We ran a mean-field microkinetic model on RPBE//rev-vdW-DF2 (worse than guessing on published processes) on three-step thermal ALD of Rh on Rh(211) using MeCpRh(CHD), then O2, then H2 (doses: 10 Pa for 2 s then 100 Pa for 10 s then 100 Pa for 10 s, with 5 s purges, chd: 1,3-cyclohexadiene) (remark: this model missed its lab check; every site acts as a step edge in the model; the precursor already loosens a ligand as it lands; the model has no sink for the precursor's carbon, so any that stays limits growth; unlimited, CVD-like growth from an endless supply of gas, with solid C favoured) and found that its net Rh growth per cycle (100 °C) is 0.40 atoms/nm² and its net Rh growth per cycle (300 °C) is 0.40 atoms/nm².